BaAg6P2 (P4/mmm) / r2SCAN / rigidity modulus: 22.5 GPa / Young's modulus: 60.1 GPa / Poisson's ratio: 0.33 / density ρ: 7.72 g cm⁻³ / bulk modulus under hydrostatic loading: 59.5 GPa / universal anisotropy factor AU: 1.4